We ran r2SCAN on 15R-silicon carbide and found that its energy of the nonpolar reference structure relative to the polar phase is 766 meV per atom.

We ran r2SCAN on NiGeS (Pca21) and found that its energy of the nonpolar reference structure relative to the polar phase is 266 meV per atom.

When Cd<sub>2</sub>TeSe (P3m1) is calculated with r2SCAN+rVV10, the energy of the nonpolar reference structure relative to the polar phase is 129 meV per atom.

We ran r2SCAN+rVV10 on CdSbP (C2) and found that its energy of the nonpolar reference structure relative to the polar phase is 291 meV per atom.

We ran r2SCAN on Tm(HCO2)3 (R3m) and found that its energy of the nonpolar reference structure relative to the polar phase is 1083 meV per atom.

When HfGeSe<sub>4</sub> (Cmc2<sub>1</sub>) is calculated with r2SCAN+rVV10, the energy of the nonpolar reference structure relative to the polar phase is 139 meV per atom.

When Na<sub>6</sub>WP<sub>4</sub> (P6<sub>3</sub>mc) is calculated with r2SCAN, the energy of the nonpolar reference structure relative to the polar phase is 219 meV per atom.

When Sr2YGaTe5 (Cmc21) is calculated with r2SCAN+rVV10, the energy of the nonpolar reference structure relative to the polar phase is 146 meV per atom.

When Ag<sub>3</sub>P<sub>11</sub> (Cm) is calculated with r2SCAN, the energy of the nonpolar reference structure relative to the polar phase is 168 meV per atom.

When HgCdTe<sub>2</sub> (Pmn2<sub>1</sub>) is calculated with r2SCAN+rVV10, the energy of the nonpolar reference structure relative to the polar phase is 145 meV per atom.

When Ag2TeS3 (Cc) is calculated with r2SCAN, the energy of the nonpolar reference structure relative to the polar phase is 69.0 meV per atom.

We ran r2SCAN on copper magnesium tin selenide (Pmn2<sub>1</sub>) and found that its energy of the nonpolar reference structure relative to the polar phase is 157 meV per atom.

When GeRuS (Pmn2<sub>1</sub>) is calculated with r2SCAN, the energy of the nonpolar reference structure relative to the polar phase is 408 meV per atom.

We ran r2SCAN+rVV10 on WMo<sub>2</sub>S<sub>6</sub> (P3m1) and found that its energy of the nonpolar reference structure relative to the polar phase is 98.1 meV per atom.

We ran r2SCAN+rVV10 on Ag<sub>2</sub>CdSnS<sub>4</sub> (Pmn2<sub>1</sub>) and found that its energy of the nonpolar reference structure relative to the polar phase is 111 meV per atom.

We ran r2SCAN on wurtzstannite Cu<sub>2</sub>HgGeS<sub>4</sub> and found that its energy of the nonpolar reference structure relative to the polar phase is 202 meV per atom.